Calculated properties

[r²SCAN+rVV10] PdTe(101̄0)/RhF₃(101̄4): smallest cross-interface atomic separation = 2.27 Å, interface dipole Δ = -2.31 eV
[HSE] InAs(110)/InP(110) heterojunction (remark: this method missed its lab check): conduction band discontinuity ΔEc (positive if higher in InAs) = -0.67 eV; vs expt.: the interface of InP with InAs: conduction band offset = 0.5 eV (InP's edge is the higher)
[a dielectric-dependent hybrid with spin–orbit coupling] Na0.5Ag0.5Ta0.5Nb0.5O3/LaAlO3 on Na0.5Ag0.5Ta0.5Nb0.5O3(001) (remark: this method failed a lab check: barrier for electrons): conduction band discontinuity ΔEc (positive if higher in LaAlO₃) = 1.852 eV
[r²SCAN+rVV10] BaNbO₃(110)/AlInN₂(100) [wurtzite (11-20)]: smallest cross-interface atomic separation = 1.80 Å, interface dipole Δ = -1.24 eV
[r²SCAN+rVV10] NbSe₃(001)/AlGa₃N₄(010) [wurtzite (11-20)]: smallest cross-interface atomic separation = 2.06 Å, interface dipole Δ = -0.15 eV
[r²SCAN+rVV10] Ta₂C(0001)/Be₂C(111) (remark: this method failed a lab check: work of separation): separation work = 4.58 J/m^2
[r²SCAN+rVV10] Cr(100)/MgRh₂O₄(100): smallest cross-interface atomic separation = 1.91 Å, interface dipole Δ = -0.55 eV
[r²SCAN+rVV10] MgB₄(100)/tetragonal GeO₂(100): separation work = 1.12 J/m^2, smallest cross-interface atomic separation = 1.39 Å, interface dipole Δ = -1.72 eV
[r²SCAN] La₂Sn₅/BAs(001): interfacial energy σ = -0.13 J/m^2
[r²SCAN+rVV10] WN(0001)/Ti₅Si₃(0001): separation work = 5.98 J/m^2, smallest cross-interface atomic separation = 2.55 Å, CPD = 0.92 eV
[r²SCAN] a-DyLaO₃ in contact with single-layer MoS₂ (remark: a learned potential made the glass; this method failed its lab check): ρ (insulator) = 6.925 g/cm³, ion-clamped dielectric constant of the insulator = 3.981
[r²SCAN+rVV10 with HSE06 band edges] F-43m ScNiSb(110) on Imma Zn2SnO4(010) [spinel (110)]: valence band discontinuity ΔEv (positive if higher in ScNiSb) = 3.02 eV, conduction band discontinuity ΔEc (positive if higher in ScNiSb) = 0.57 eV
[r²SCAN+rVV10] bcc W(111)/Ca₅P₃O₁₂F(0001) (remark: this method failed a lab check: work of separation): separation work = 1.27 J/m^2
[r²SCAN+rVV10] Ir₃Si(001)/CaF₂(110): smallest cross-interface atomic separation = 2.25 Å, interface dipole Δ = 1.45 eV
[r²SCAN+rVV10 with HSE06 band edges] BaNb₂O₆(010)/BaF₂(110) heterojunction: valence band discontinuity ΔEv (positive if higher in BaNb₂O₆) = 2.10 eV, conduction band discontinuity ΔEc (positive if higher in BaNb₂O₆) = -2.39 eV
[r²SCAN+rVV10] P6/mmm YSi2(10-11) on Fd-3m HfMo2(100): separation work = 4.00 J/m^2, smallest cross-interface atomic separation = 2.43 Å, CPD = 0.35 eV